First-principles data

| Compound | System | Method | Remark | Monolayer height, measured from the uncoated surface's highest atom to the molecules' highest atom with H omitted [Å] |
|---|---|---|---|---|
| bare GaN(10-10) | ordered monolayer of the phosphonic acid C10H6F17O3P (R-PO(OH)2 → RPO3H* + H*, R = 1H,1H,2H,2H-perfluorodecyl, H* on a surface anion), 2.03 molecules per nm², 1 per cell | rev-vdW-DF2 | this kind of calculation missed its lab check; protons moved, so the layer isn't quite the equation's product | 10.8 |
| (111) face of bare platinum | ordered monolayer of the alcohol C10H5F17O (R-OH → RO* + ½ H2, R = 1H,1H,2H,2H-perfluorodecyl), grafting density 3.75 molecules/nm², 1 per simulation cell | rev-vdW-DF2 | this kind of calculation missed its lab check | 13.9 |
| uncoated RuO2(110) substrate | ordered monolayer of the sulfonic acid C12H26O3S (R-SO3H → RSO3* + H*, R = dodecyl, H* on a surface anion), grafting density 2.55 molecules/nm², 1 per simulation cell | rev-vdW-DF2 | this kind of calculation missed its lab check; r2SCAN+rVV10's magnetism here may be an artefact; without spin, though the layer may be magnetic | 8.8 |
| adsorbate-free wurtzite-structure ZnO(10-10) | ordered monolayer of the sulfonic acid C4H10O3S (R-SO3H → RSO3* + H*, R = butyl, H* on a surface anion), grafting density 3.98 molecules/nm², 2 per simulation cell | rev-vdW-DF2 | this kind of calculation missed its lab check | 6.4 |